Simulation summary

Crystal & Space group & Case & Functional & Remark & Energy of formation [eV per atom] \\
\hline
Ti$_4$Fe$_4$CoIr$_3$In$_4$ & #215 & - & SevenNet-0 (machine-learned potential) & - & -0.35 \\
Al$_2$PSb & #31 & - & vdW-DF2 & - & -0.53 \\
K$_4$Ag$_2$Au$_2$Se$_3$S & #44 & - & MACE-MPA-0 (machine-learned potential) & - & -0.68 \\
TaGaOCl4 & C2 & 2D form, 1 monolayer & PBEsol & doubtful: it includes the strain energy of another functional's geometry & -1.58 \\
W$_2$RuNi intermetallic & #139 & - & MACE-MPA-0 (machine-learned potential) & - & 0.00 \\
cadmium indium tin arsenide (CdIn$_2$SnAs$_4$) & #121 & - & PET-OMat-S (machine-learned potential) & - & -0.18 \\
Hf$_7$TiTa$_4$Fe$_4$ intermetallic & #12 & - & PBEsol & doubtful: it relaxed to a cell whose proportions differ from the given one's by over 8% & -0.07 \\
Rb$_2$SbSnH & #11 & - & HSE06 & - & -0.35 \\
Ti$_2$Zr$_2$Se$_7$Te & #6 & - & r2SCAN+rVV10 & - & -1.36 \\
Cs2FeH4 & I4/mmm & - & r2SCAN+rVV10 & doubtful: it includes the strain energy of another functional's geometry & 0.03 \\
lutetium zirconium titanium oxide (Lu$_4$ZrTi$_3$O$_{14}$) & #166 & - & MACE-MPA-0 (machine-learned potential) & - & -3.53 \\
Hg4SeS3 & Cm & - & PBEsol & - & -0.19 \\
platinum tin molybdenum sulfide (PtSnMoS$_6$) & #149 & 2D sheet, 1 layer thick & LDA & doubtful: it includes the strain energy of another functional's geometry & -0.46 \\
hafnium zirconium titanium nitride (Hf$_2$ZrTi$_3$N$_6$) & #8 & - & HSE06 & - & -1.78 \\
Ta$_2$Pd$_4$Au$_3$ intermetallic & #12 & - & HSE06 & doubtful: it includes the strain energy of another functional's geometry & -0.41 \\
Mg6SeSTe4 & Cm & - & rMS-RPBEl & - & -1.05 \\
Cs$_2$SeS$_2$ & #36 & - & r²SCAN & - & -1.00 \\
InBi2Te4 & R-3m & - & r2SCAN+D4 & - & -0.28 \\
NbSn$_2$ intermetallic & #70 & - & optB88-vdW & doubtful: it includes the strain energy of another functional's geometry & -0.13 \\
copper niobium selenide (CuNb$_2$Se$_6$) & #12 & 2D sheet, 1 layer thick & SCAN+rVV10 & doubtful: it includes the strain energy of another functional's geometry & -0.59 \\
Zr$_4$C$_3$P & #166 & - & PBEsol & - & -1.06 \\
potassium platinum antimonide (K$_2$PtSb$_2$) & #63 & - & PET-MAD-S 1.6 (machine-learned potential) & - & -0.57 \\
TaMoSe4 & Pm & sheet, 1 layer & optPBE-vdW & doubtful: it includes the strain energy of another functional's geometry & -0.63 \\
Sc3In2Al2N7 & R-3m & - & r²SCAN & - & -1.27 \\